Formula & Symmetry & System & Method & Remark & Result \\
\hline
TaPtS$_{4}$ & P2/m & at a pressure of 2 GPa & r2SCAN+D3(BJ) & - & cell volume per atom 19.0 A^3/atom \\
H8Mn3P2O12 & P21/c & - & r2SCAN & not the ground state & lowest Γ-point phonon frequency excluding acoustic modes (imaginary reported as negative) 71.91 cm^-1 \\
B$_{2}$Al$_{5}$P$_{7}$ & R3m & - & r2SCAN & doubtful & conduction-band effective mass 0.42 mₑ \\
CsAcSe$_{2}$ & P6$_{3}$/mmc & - & HSE06 & - & computed VBM–CBM gap 3.33 eV \\
GaSiO$_{3}$ & P-31m & - & MACE-MPA-0 (machine-learned potential) & - & modulus of rigidity (Hill average) 65.82 GPa; E$_{Hill}$ 170.6 GPa; second-order elastic constant C$_{11}$ 324.3 GPa; second-order elastic constant C$_{12}$ 105.1 GPa; second-order elastic constant C$_{13}$ 59.62 GPa; second-order elastic constant C$_{33}$ 203.8 GPa \\
Ti$_{2}$Rh$_{2}$CoCuAl$_{2}$ & P-4m2 & - & r2SCAN & without LO-TO splitting & highest optical phonon frequency at Γ 358 cm^-1 \\
AgZnSbO$_{4}$ & I-4 & lattice fixed to that of AgZnAsO$_{4}$ & PBEsol & - & D(E) averaged from about 0.2 eV below to about 0.2 eV above E$_{F}$ 0.223 states/eV per atom \\
Sb$_{3}$AsP$_{12}$ & R3m & - & r2SCAN & - & D(E) averaged from about 0.4 eV below to about 0.4 eV above E$_{F}$ 0.182 states/eV per atom \\
LiAgHgSiS$_{4}$ & Pc & - & SevenNet-l3i5 (machine-learned potential) & - & bulk modulus K 42 GPa \\
Nb$_{2}$AlMo & Fm-3m & - & HSE06 & - & computed VBM–CBM gap 0.00 eV \\
C$_{11}$H$_{15}$CuCl$_{2}$N$_{2}$O$_{2}$ & P1 & - & DD-PBE0 & - & computed minimum direct energy gap 2.589 eV \\
MnAlSi & Pnma & - & PBEsol+DMFT & - & largest lasting magnetic moment of any d shell in the paramagnetic regime 0.081 Bohr magnetons; largest instantaneous d-shell magnetic moment 1.724 Bohr magnetons \\
NiRhAl$_{4}$ & P3m1 & - & MS-B86bl & - & computed VBM–CBM gap 0.00 eV \\
CrFeH & Pmma & (100) biaxial strain, ε = +0.75% & LAK & - & D(E) averaged from about 0.2 eV below to about 0.2 eV above E$_{F}$ 0.717 states/eV per atom \\
Hf$_{2}$ZrSnS$_{8}$ & P-1 & chemically ordered, P-1 & SevenNet-l3i5+D3(BJ) (machine-learned potential) & - & formation energy per atom -1.38 eV atom⁻¹ \\
TiSiP & P4/nmm & - & r2SCAN & - & cell volume per atom 14.7 A^3/atom \\